DFT results

We ran r2SCAN on HSE06 geometries on interstitial N in monoclinic HfO2 (P21/c) (charge +2, spin 1/2, about C1 symmetry, nucleus: Hf with 7 O at 2.03 to 2.43 Å, 3.28 Å from the atom with the most spin) and found that its net spin on the atom (in its Voronoi cell) is 0.008 electrons. We ran r2SCAN with HSE06 band edges on a silicon atom occupying an oxygen lattice site (SiO) in OZn (dopant-favourable growth limit, (Δμ_Si, Δμ_O) = (-2.73, -3.28) eV with respect to the elements) (remark: not checked against measurements) and found that its formation energy with Fermi level at valence band top (charge +2) is 1.08 eV. We ran PBEsol ΔSCF on r2SCAN+rVV10 geometries on a C atom (bonded to 3 H and C; one of 2 alike) of intact adsorbed acetylacetone (enol) on bare Si(100) p(2×2) surface with tilted dimers (at a coverage of 0.85/nm²) (remark: not checked against measurements; at best metastable, as a reacted form is lower) and found that its core-level C 1s binding-energy shift (relative to C bonded to 3 H and C in gaseous Hacac, 1.49 Å from its heavy neighbour) is -1.53 eV. We ran DD-PBE0 on HSE06 geometries on a germanium atom occupying an aluminum lattice site complexed with an aluminum monovacancy (GeAl–VAl) in alpha-Al2O3 (R-3c, #167) (charge +1, spin 3/2, about C3 symmetry, nucleus: Al with 6 O at 1.79 to 2.04 Å, 1.94 Å from the atom with the most spin, mean of 3 alike) (remark: a state with opposed spins is lower; the ground state is unsure; the sign means little, as η is near 1) and found that its quadrupole coupling eQVzz/h of ²⁷Al is 3.01 MHz. When an O atom (of a hydroxyl; neighbours Ga at 1.85 Å (which has 4 O), In at 2.21 Å (5 O); H at 0.967 Å; 0.97 Å from the defect) at interstitial H (charge +1; as a hydroxyl; nearest metals Ga at 2.5 Å, In at 2.7 Å, Zn at 3.0 Å, In at 3.2 Å and Ga at 3.6 Å) in a-InGaZnO4 obtained at a quenching rate of 270 K ps⁻¹ is calculated with LAK with a full core hole on r2SCAN geometries (remark: such values missed their lab check; a learned potential made the glass), the shift of the onset of the O K-edge absorption (relative to the same atom without the defect) is 2.51 eV and the shift of the centroid of the O K-edge absorption (relative to the same atom without the defect) is 0.97 eV. When solid Ti(C11H19O4)2(NEt2)2 (C11H19O4 has SMILES CC(C)(C)OC(=O)C=C([O-])OC(C)(C)C) (molecular crystal, SG P-1, 4 f.u./primitive cell, disordered structure treated as ordered) is calculated with rev-vdW-DF2, the mean Ti-O bond length is 2.069 Å, the mean Ti-N bond length is 1.936 Å, the shortest intermolecular O-H contact is 2.31 Å, the shortest intermolecular C-H contact is 2.66 Å and the shortest intermolecular H-H contact is 2.16 Å. We ran RPBE//r2SCAN+rVV10 on the reaction SiH4(g) → SiH3* + H* (dissociative adsorption; SiH3 goes to the Ge atom and H to the Sn atom) at the two atoms of one dimer (bare Ge and bare Sn) on Ge(001)-(2×1):H surface, apart from the reacting sites (2.56 nm² surface cell) (remark: not checked against measurements) and found that its adsorption energy before reaction (negative if bound) is 0.08 eV and its reaction energy (from the separated reactants to the product) is -0.60 eV. We ran DD-PBE0 on N_O in amorphous In-Ga-Zn-O (In:Ga:Zn = 2:1:1) (O site originally coordinated by Ga (1.87 Å) and two In (2.05 and 2.14 Å)) (remark: a learned potential made the glass; not checked against measurements, and a related check on crystals missed; one site in one model) and found that its reaction energy of filling the O vacancy (negative if favourable) (from ½N2, charge 0 when empty and -1 when filled, Fermi level at the conduction band minimum) is 0.33 eV and its reaction energy of filling the O vacancy (negative if favourable) (from ½N2, charge +2 when empty and -1 when filled, Fermi level at the conduction band minimum) is -1.40 eV. We ran transition-state theory on HSE06-D3(BJ)//r2SCAN+rVV10 on pyrrole adsorbed on amorphous SiO2 with 4.1 OH per nm² (1.45 nm² cell) (remark: not checked against measurements; one patch of a glass that a learned potential made; the reference surface relaxed to a lower form; the slab has a lower form) and found that its Arrhenius activation energy of molecular desorption (250 °C) is 0.85 eV, its log10 of the rate constant of molecular desorption in s⁻¹ (150 °C) is 6.1, its log10 of the rate constant of molecular desorption in s⁻¹ (250 °C) is 8.0, its log10 of the rate constant of molecular desorption in s⁻¹ (350 °C) is 9.3 and its log10 of the rate constant of molecular desorption in s⁻¹ (450 °C) is 10.2. We ran r²SCAN on the V_O+H complex in a-InGaO with In:Ga = 1:1 (Ga–H–In bridge in charge state -1, Ga–H 1.67 Å, H–In 2.03 Å, min. H···O separation 2.35 Å) (remark: a learned potential made the glass; this method's wavenumbers just missed their lab check) and found that its highest harmonic wavenumber of H is 1491 cm-1 and its Bader charge of H is -0.47 e. We ran PBE0-D3(BJ) on gaseous Ta(nPr)Cl4 and found that its Ta-C distance (centre to ligand) is 2.135 Å, its shortest Ta-Cl distance (centre to ligand) is 2.266 Å, its longest Ta-Cl distance (centre to ligand) is 2.314 Å, its intrinsic atomic orbital charge on the central Ta is 1.35 e and its Bader charge on the central Ta is 2.52 e. We ran r2SCAN+rVV10 on the reaction Hf* + 4 F* + 2 C2H6(g) → Hf vacancy + HfF2(C2H5)2(g) + 2 HF(g) at a top Hf atom (originally bonded to already come out onto the surface, 6.3 Å from its site, and has 6 F) on surface-fluorinated monoclinic HfO2(-111) (F coverage: 18.3 atoms/nm²) (reconstructed surface, 1.31 nm² cell) (remark: this method missed its lab check on which materials etch; the surface has many rebuilt forms, and lower ones may exist; the surface is metastable, as it has a lower form) and found that its overall reaction energy per atom removed is 7.71 eV. We ran r2SCAN+rVV10//rev-vdW-DF2 on the reaction SiH2I2* → SiH2I* + I* on Si-terminated tetragonal MoSi2(112) precovered with 12.1 O per nm² (1.24 nm² cell) (remark: the same calculation in rev-vdW-DF2 missed its lab check on clean surfaces' barriers; the layer has a lower arrangement that the search missed; the barrier may be too high, as the path starts above the reactants' lowest state; the surface itself rearranges; the layer rearranges into a higher form than its reference, and a lower one may exist; may include a further rebuilding of the surface; it binds differently on the clean surface) and found that its energy of the transition state less that on the clean surface, both relative to the gas is 3.08 eV. We ran r2SCAN+SOC on Rh3S2Tl2 (R-3m, #166) (r2SCAN-relaxed structure) and found that its mean Fermi velocity is 3.21 ×10⁵ m/s. When a Si atom (bonded to 3 N at 1.83 to 1.91 Å; 0.0 Å from the defect's centre; 6.9 Å into the amorphous Si3N4 from the interface) at a Si dangling bond (backed by three N) (charge -1; 6.9 Å into the amorphous Si3N4 from the interface) in a stack of SiO2 on the Si3N4 substrate is calculated with HSE06 ΔSCF (remark: atoms' shifts narrowly missed their lab check; one small model of the interface; the frozen core made Si's shifts 12% too large in test molecules), the core-level Si 2p binding-energy shift (relative to the same atom without the defect) is -1.94 eV. We ran optB88-vdW//rev-vdW-DF2 on CO adsorbed on Al-terminated Al3Ta(110) (remark: the same calculation in rev-vdW-DF2 missed its lab check) and found that its adsorption energy (negative if bound) is -0.90 eV and its formation energy (against CH4(g), H2O(g) and H2(g)) is 1.73 eV. When a bilayer of α-In2Se3-type Ga2S3 (fourfold side up) on α-In2Se3-type Ga2S3 (fourfold side down) in AbBcA CaBbC stacking (atomic planes listed from the bottom, A/B/C for anions and a/b/c for cations) is calculated with r2SCAN+rVV10 (remark: not checked against measurements), the energy relative to AbBcA BcAaB stacking is 4.14 meV per unit cell, the interlayer spacing between the facing atomic planes is 3.174 Å, the interlayer shear mode of rigid layers is 15.0 cm-1 and the interlayer breathing mode of rigid layers is 29.1 cm-1. We ran optB88-vdW//rev-vdW-DF2 on dissociation of adsorbed CHOH into adsorbed COH and an adsorbed H atom on Al-terminated γ-TiAl(110) (remark: the same calculation in rev-vdW-DF2 missed its lab check) and found that its activation barrier from the adsorbed reactant is 0.32 eV. We ran rev-vdW-DF2 on Ni in place of one Cu atom in the top plane of the Cu(100) surface (remark: this method missed its lab check on pure metals; run without spin, though it may be magnetic) and found that its substitution energy (Ni taken from ferromagnetic solid Ni, Cu returned to solid Cu) is 0.36 eV and its segregation energy (from the like site 5.4 Å deep, negative if this site is favored) is 0.39 eV. When the gas-phase reaction Mo(N(CH3)2)4 + SiH3OH → Mo(N(CH3)2)3(OSiH3) + HN(CH3)2 (second reactant: a molecular model of a lone silanol, in its smallest model; surface modeled: silica) is calculated with transition-state theory with Eckart tunneling on PW6B95-D3(BJ)//ωB97X-D3(BJ) (remark: not checked against measurements; overstated, as the saddle lies below the reactants), the log10 of the rate constant in cm³ molecule⁻¹ s⁻¹ (100 °C, high-pressure limit) is -13.4, the log10 of the rate constant in cm³ molecule⁻¹ s⁻¹ (200 °C, high-pressure limit) is -13.7, the log10 of the rate constant in cm³ molecule⁻¹ s⁻¹ (300 °C, high-pressure limit) is -13.9 and the log10 of the rate constant in cm³ molecule⁻¹ s⁻¹ (400 °C, high-pressure limit) is -14.0. When the gas-phase reaction e + B(NH3) → NH3⁺ + B + 2e is calculated with CCSD(T)//ωB97X-D3(BJ) (remark: not checked against measurements; the neutral has a lower form), the thermochemical threshold energy at 0 K is 10.62 eV. We ran rev-vdW-DF2//r2SCAN+rVV10 on the reaction N-H* + SiMe3(NMe2) → N-SiMe3* + HNMe2 (first ligand exchange) on β-phase Si3N4(10-10) with surface group densities of 4.5 nm⁻² (NH2) and 4.5 nm⁻² (NH) (1.32 nm² surface cell) (remark: r2SCAN+rVV10 missed its lab check on barriers) and found that its activation barrier (from the adsorbed state) is 1.78 eV, its transition-state energy (relative to the separated reactants) is 1.13 eV, its reverse barrier (from the adsorbed products) is 1.55 eV and its overall barrier (largest rise from any state to a later one, desorption included) is 1.78 eV. We ran transition-state theory on rev-vdW-DF2//r2SCAN+rVV10 on the reaction O-H* + Ru(EtCp)2 → O-Ru(EtCp)* + EtCpH (Ru(EtCp)2 = bis(ethylcyclopentadienyl)ruthenium) at a full inhibitor layer of (dimethylamino)trimethylsilane (bound by SiMe3(NMe2) + H* → SiC3H9* + C2H7N; 2.5 per nm²), less one molecule per cell, on disordered RuO2 on Ru(0001) with an OH density of 3.8 nm⁻² (ruthenium native-oxide model) (1.57 nm² slab cell, gas phase at 10 Pa) (remark: not checked against measurements; an unconfirmed saddle; its electronic state is in doubt; one patch of a glass that a learned potential made; with estimated vibrations) and found that its log10 of the rate constant of the reaction from the adsorbed state in s⁻¹ (250 °C) is -10.7. When phenol adsorbed on clean Mo(110) surface (1.12 nm² supercell) is calculated with transition-state theory on r2SCAN+rVV10, the Arrhenius activation energy of molecular desorption (250 °C) is 3.03 eV, the log10 of the prefactor of molecular desorption in s⁻¹ (250 °C) is 18.7, the log10 of the rate constant of molecular desorption in s⁻¹ (150 °C) is -17.4, the log10 of the rate constant of molecular desorption in s⁻¹ (250 °C) is -10.5, the log10 of the rate constant of molecular desorption in s⁻¹ (350 °C) is -5.8 and the log10 of the rate constant of molecular desorption in s⁻¹ (450 °C) is -2.5. We ran r2SCAN+rVV10 on bilayer SnS2 (antiparallel, midway between AbC AcB and AbC BaC) (stacking listed bottom to top, anions in uppercase, under an out-of-plane electric field D/ε0, positive pointing up, fixed atomic positions) (remark: not checked against measurements) and found that its energy relative to AbC AcB stacking at -2 V/nm is 16.31 meV per unit cell, its energy relative to AbC AcB stacking at -1 V/nm is 16.36 meV per unit cell, its energy relative to AbC AcB stacking at -0.4 V/nm is 16.39 meV per unit cell, its energy relative to AbC AcB stacking at 0 V/nm is 16.40 meV per unit cell, its energy relative to AbC AcB stacking at 0.4 V/nm is 16.42 meV per unit cell and its energy relative to AbC AcB stacking at 1 V/nm is 16.45 meV per unit cell. When the O atom (of those within 4 Å) whose 1s level changes most at an O vacancy (charge 0) in amorphous In-Ga-Zn-O (In:Ga:Zn = 2:1:2) is calculated with r2SCAN ΔSCF (remark: not checked against measurements; a learned potential made the glass; some sites may ionize in a larger cell), the core-level O 1s binding-energy shift (relative to its element's mean in the defect-free film, mean over 16 sites) is 0.00 eV, the core-level O 1s binding-energy shift (relative to its element's mean in the defect-free film, lowest of 16 sites) is -0.49 eV, the core-level O 1s binding-energy shift (relative to its element's mean in the defect-free film, highest of 16 sites) is 0.49 eV, the scatter (1σ) of the core-level O 1s binding-energy shift (over 16 sites) is 0.27 eV, the core-level O 1s binding-energy shift (relative to its element's mean in the defect-free film, mean over the 4 sites where it's bonded to 2 Ga and 1 Zn) is 0.13 eV and the core-level O 1s binding-energy shift (relative to its element's mean in the defect-free film, mean over the 4 sites where it's bonded to 2 In and 2 Zn) is 0.06 eV. We ran r2SCAN-D4//ωB97X-D3(BJ) on the gas-phase dissociative ionization e⁻ + HfCp(OMe)2 → HfCp(OMe) + OCH3⁺ (rearranged) + 2 e⁻ (remark: not checked against measurements) and found that its thermochemical threshold energy at 0 K is 12.47 eV. When Ni(CO)4 adsorbed on Al/Ni-terminated NiAl(110) precovered with 12.8 Al per nm² (0.94 nm² cell) is calculated with RPBE//rev-vdW-DF2 (remark: the same calculation in rev-vdW-DF2 missed its lab check on clean surfaces; the surface itself rearranges; an adsorbed state may be short-lived; it binds differently on the clean surface), the change in adsorption energy from the clean surface (positive if weaker) is -0.01 eV. When a titanium atom occupying a germanium lattice site (TiGe) in orthorhombic GeSe is calculated with HSE06 (remark: a charge may not be stable; a further charge may be stable; this method missed its lab check), the lowest stable charge is -2 e. When the reaction O-H* + RuCp2 → O-Ru(C5H5)* + CpH (RuCp2 = bis(cyclopentadienyl)ruthenium) on Co native oxide surface model: wurtzite CoO(0001), 5.7 OH/nm², all bridging (1.40 nm² slab cell, gas phase at 10 Pa) is calculated with transition-state theory on r2SCAN+rVV10 (remark: this method missed its lab check on sticking probabilities; with estimated vibrations), the log10 of the prefactor of the reaction from the adsorbed state in s⁻¹ (250 °C) is 12.9 and the log10 of the rate constant of the reaction from the adsorbed state in s⁻¹ (250 °C) is -3.6. When the reaction O-H* + O-GaMe2* → (O)2GaMe* + CH4 (later ligand exchange; following O-H* + GaMe3 → O-GaMe2* + CH4; the grafted Ga is bonded to one O and one OH of the surface) on hydroxylated bixbyite In2O3(111), with 3.4 bridging OH per nm² (1.78 nm² cell) is calculated with RPBE//r2SCAN+rVV10 (remark: not checked against measurements), the reaction energy (to the separated products, at the best site found) is 0.09 eV. When the reaction PF3* → PF2* + F* on Ir(111) is calculated with optB88-vdW//rev-vdW-DF2 (remark: not checked against measurements), the reaction energy (each species adsorbed separately) is 0.64 eV.